Calculated properties

crystal, space group, case, theory, remark, result
SnPb2Mg2Se2Te3, Imm2, -, PET-MAD-S 1.6 (machine-learned potential), -, E_f -0.7 eV per atom
CoPt2Ni, Pmm2, "(110) surface, 6.5 Å film", r2SCAN meta-GGA, -, surface energy per unit area 1.8 J/m²
Fe2TiO5, C2/c, "V substituting for Ti, 1 in 4", r2SCAN meta-GGA, -, cell spin magnetic moment 1 μB; largest atomic spin magnetic moment 3.843 μB
WTiO3, C2/m, -, HSE06 hybrid DFT, doubtful: it includes the strain energy of another functional's geometry, E_f -2.1 eV per atom
Ti3Cu4Ge2, P-62m, "(10-10) surface, 15.9 Å film", r2SCAN meta-GGA, -, mean NN distance 2.438 Å; height difference between the highest and lowest nuclei in the film 14.61 Å; shortest interatomic distance 2.359 Å
InAu4Ca5, P4/mmm, "Pt atom occupying an Au lattice site (site 2 of 2), on 1 of 16 sublattice sites", PET-OMat-S (machine-learned potential), -, substitutional energy -0.1 eV
Li2Cs3Br5, Imm2, -, DD-PBE0, -, computed widest DOS gap near the Fermi level EF 7.019 eV; computed energy of the lowest unoccupied state relative to the highest occupied state 7.019 eV
CaZn2Si2, I4/mmm, "As substituting for Si, 1 in 10", r2SCAN meta-GGA, -, lattice constant a 4.206 Å; lattice parameter c 10.25 Å; mean distance between the dopant and its 5 nearest neighbours 2.606 Å; relative change in volume per atom 1.430 %
Ni3PdCa2As4, P-4m2, "In atom occupying a Pd lattice site, on 1 of 4 sublattice sites", DFT-LDA, doubtful: it includes the strain energy of another functional's geometry, substitutional energy 1.4 eV
Cs2TaI6, Fm-3m, -, DFT (PBEsol), -, electronic DOS in a window of about ±0.2 eV centered on the Fermi energy 0.914 states/eV per atom; Hill-averaged shear modulus GH 6.63 GPa; E_Hill 16.80 GPa; elastic constant C11 17.86 GPa; elastic constant C12 9.08 GPa; elastic constant C44 8.75 GPa
AgPd4Ca2Sb3, P-4m2, -, r2SCAN meta-GGA, -, electronic DOS in a window of about ±0.4 eV centered on the Fermi energy 0.421 states/eV per atom
Na2Li2V4Se5S3, Cm, -, DFT (PBEsol), doubtful, electron effective mass m* 0.83 m0
PtBa4O6, R-3c, "neutral Ba self-interstitial, cell size N_atoms = 44", HSE06 hybrid DFT, -, largest atomic shift in the host crystal 0.792 Å
Pd3Ag8, C2/m, -, EAM (force field), -, Hill-averaged shear modulus GH 36.34 GPa; E_Hill 98.53 GPa; Poisson's ratio from the Hill-averaged bulk and shear moduli 0.355; longitudinal sound velocity vl (polycrystalline) 3.844 km/s; polycrystalline transverse sound velocity 1.821 km/s; elastic-constant Debye temperature TD 240.7 K
Ni2B(111) surface, Fm-3m, d_slab = 8.3 Å, DFT (PBEsol), -, electron work function 4.7 eV
BaAgAlSn2, C2, -, r2SCAN meta-GGA, -, mean atomic volume 27 Å³/atom
TcAg2Br6, -, "Zn atom occupying an Ag lattice site in a sheet, on 1 of 8 sublattice sites", r2SCAN+D3(BJ), -, electron work function 5.9 eV
MoTa2Ti6(11-20) surface, P-3, d_slab = 15.7 Å, r2SCAN+SOC, -, electronic DOS in a window of about ±0.2 eV centered on the Fermi energy 1.088 states/eV per atom
Ti5HfC2N4, Pmm2, "Mn atom occupying a Ti lattice site (site 5 of 5), on 1 of 20 sublattice sites", r2SCAN meta-GGA, doubtful, substitutional energy 2.6 eV
IrTiGe(010) surface, Pnma, d_slab = 5.9 Å, DFT (PBEsol), -, electronic DOS in a window of about ±0.2 eV centered on the Fermi energy 0.717 states/eV per atom
Pt4BaSi4(001) surface, I4/m, d_slab = 6.9 Å, HSE06 hybrid DFT, -, computed energy gap 0.0 eV
Cd2OSe(100) surface, Cmc21, d_slab = 5.6 Å, r2SCAN+D3(BJ)-ATM, -, ionization potential 5.5 eV
V3Ti4C2N5, P-1, "neutral vanadium vacancy defect (next to 2 C and 4 N), cell size N_atoms = 28", r2SCAN meta-GGA, -, electronic DOS in a window of about ±0.4 eV centered on the Fermi energy 0.368 states/eV per atom
HfW3Mo4N8, Pm, "C substituting for N (site 5 of 8), 12.5% C", DFT (PBEsol), -, electronic DOS in a window of about ±0.4 eV centered on the Fermi energy 0.371 states/eV per atom